| Compound | Space group | System | Theory | Remark | Result |
|---|---|---|---|---|---|
| amorphous Al<sub>2</sub>O<sub>3</sub> on an amorphous InGa<sub>3</sub>Zn<sub>2</sub>O<sub>8</sub> substrate | - | model's only O atom bonded to one Al and one Ga in the amorphous InGa3Zn2O8 in a stack | PBEsol on HSE06 geometries | atoms' shifts narrowly missed their lab check; one small model of the interface | oxygen 1s core-level binding-energy shift (initial state) from the average over the amorphous InGa<sub>3</sub>Zn<sub>2</sub>O<sub>8</sub> interior -1.07 eV |
| gaseous [GaH2Br]2 | - | - | PBE0-D3(BJ) | - | dipole moment 0.24 D; HOMO eigenvalue -8.19 eV; computed ΔE<sub>HOMO</sub>-LUMO 7.13 eV; zero-point vibrational correction 81.2 kJ/mol; S° at T = 298 K 391 J/(mol K); strongest infrared absorption peak, harmonic wavenumber 696 cm^-1 |
| a-Si<sub>3</sub>N<sub>4</sub> (4.3 NH<sub>2</sub>/nm², 4.3 NH/nm²) after the reaction N-H* + MoO<sub>2</sub>Br<sub>2</sub> → N-MoO<sub>2</sub>Br* + HBr | - | reaction MoO2Br* + H2 → MoHOBr(OH)*, 1.16 nm² supercell, gas pressure 10 Pa | transition-state theory on HSE06-D3(BJ)//r²SCAN+rVV10 | not checked against measurements; a lower path may exist; its edge-sharing tetrahedra may be unusually reactive; one patch of a glass that a learned potential made; the precursor's own reaction is doubtful; the product can fall back, so it assumes a further step that takes 1 s; the slab has a lower form; with estimated vibrations | log10 of the site-normalised net rate (s⁻¹) at 150 °C, parallel reactions not considered -22.2; log10 of the site-normalised net rate (s⁻¹) at 250 °C, parallel reactions not considered -18.7; log10 of the site-normalised net rate (s⁻¹) at 350 °C, parallel reactions not considered -17.6; log10 of the site-normalised net rate (s⁻¹) at 450 °C, parallel reactions not considered -16.8 |
| gas-phase dissociative electron attachment e⁻ + ZnMe(StBu) → Zn(StBu) + CH3⁻ | - | - | ωB97M-V//ωB97X-D3(BJ) | not checked against measurements | thermochemical threshold at 0 K 3.09 eV |
| alpha-alumina | - | Hf on the Al site (Hf<sub>Al</sub>), net magnetization 1 μB (q = 0), 0 μB (q = -1) | DD-r²SCAN + one-dimensional multiphonon theory with HSE06 coupling | a lower electronic state was found; one vibration describes it poorly; such values missed their lab check badly, and real capture can be far faster | electron capture cross-section σ<sub>n</sub> at 300 K via direct multiphonon emission, defect charge q = 0 before capture 1.2e-16 cm² |
| α-cristobalite SiO2(101) with 4.9 single silanols per nm² | - | etch step (*O)3Ge(OH) + HF(g) → (*O)3GeF + H2O(g) (HF replacing OH; Ge in place of the reacting Si atom), 1.63 nm² cell | r²SCAN+rVV10 | - | ZPE correction to E<sub>a</sub> (adsorbed state → TS) -0.07 eV; zero-point vibrational energy (ZPVE) contribution to the transition state energy relative to isolated reactants 0.02 eV; ZPE correction to the reactant adsorption energy 0.09 eV; zero-point energy correction to the reaction energy from separated reactants to separated products 0.00 eV |
| the gas-phase dissociative electron attachment e⁻ + C2H5F → CH3CHF⁻ + H | - | parent molecule: fluoroethane | PBE0-D3(BJ)//ωB97X-D3(BJ) | not checked against measurements | thermochemical threshold at 0 K 4.14 eV |
| formation of Al(N(CH<sub>3</sub>)<sub>2</sub>)(Cp)* and N(CH<sub>3</sub>)<sub>2</sub>* from Al(N(CH<sub>3</sub>)<sub>2</sub>)2(Cp)* on NiAl(110) terminated by both Al and Ni atoms | - | - | rev-vdW-DF2 | this method missed its lab check | transition-state energy relative to the adsorbed reactant 0.68 eV; E<sub>TS</sub> relative to the gas-phase reactant -1.82 eV |
| gaseous SiBr | - | - | PBE0-D3(BJ) | - | d_Si-Br (central atom-ligand bond) 2.229 Å; intrinsic atomic orbital partial charge on the central silicon 0.19 e; central-atom Si charge from Bader charge analysis 0.69 e |
| Ni<sub>2</sub>Al<sub>3</sub> | No. 164 | H bound to the Ni vacancy, hydrogen absorbed from gaseous H<sub>2</sub> at a site bordered by 2 Al, counting the cost of creating the vacancy by moving one Ni to its elemental phase | r²SCAN+rVV10 on rescaled r²SCAN geometries | not checked against measurements | solution energy E<sub>sol</sub> excluding zero-point energy 2.18 eV; zero-point-corrected dissolution energy (zero-point term from r²SCAN) 2.19 eV |
| beta-Ga2O3 | C2/m | C on O's site, in its lowest form at each charge | r2SCAN meta-GGA | the supercell may bias an open shell's anisotropy; not checked against measurements | dE_f/dε_∥ ((001) biaxial strain, tension positive, charge state -1, E<sub>F</sub> = E<sub>VBM</sub>) -154 meV/%; strain coefficient of the formation energy for uniaxial stress along [100], tension positive, charge state q = -1, E<sub>F</sub> = VBM -29 meV/% |
| bare W(110) surface | - | reaction [O]* + MoCl5 → Cl* + [O]MoCl4 at a full inhibitor layer of butanoic acid (bound by nPrCOOH → C4H7O* + O* + ½ H2; 4.0 per nm²), 1.48 nm² periodic slab model | r²SCAN+rVV10 | not checked against measurements | reaction energy from the separated reactants to the separated products 0.83 eV |